Formula	System	Theory	Remark	Result
beta-trisilicon tetranitride	Pb_Si, charge 0, atom: N with 2 Si at 1.69 Å and 1 Pb at 2.04 Å, 2.0 Å from the defect	r²SCAN ΔSCF	such values missed their lab check	core-level N 1s binding-energy shift (relative to the same site in the perfect crystal) -0.47 eV; core-level N 1s binding-energy shift (relative to the mean over N's sites in the perfect crystal) -0.37 eV; initial-state part of the N 1s shift (relative to the same site in the perfect crystal) -0.03 eV; final-state (screening) part of the N 1s shift (relative to the same site in the perfect crystal) -0.44 eV
α-cristobalite SiO2(101) with 4.9 single silanols per nm²	N atom (in C12H31MoN4; bonded to H, C and Mo; accepting an H bond from O) of the adsorbed product of the step O-H* + Mo(NtBu)2(NMe2)2 → O-Mo(NtBu)(NHtBu)(NMe2)2*, coverage 0.61 per nm²	r²SCAN ΔSCF on r²SCAN+rVV10 geometries	not checked against measurements; the product may have lower forms	core-level N 1s binding-energy shift (relative to N bonded to C and Mo in gaseous Mo(NtBu)2(NMe2)2) 0.95 eV; initial-state part of the N 1s shift (relative to N bonded to C and Mo in gaseous Mo(NtBu)2(NMe2)2) 1.01 eV; final-state (screening) part of the N 1s shift (relative to N bonded to C and Mo in gaseous Mo(NtBu)2(NMe2)2) -0.06 eV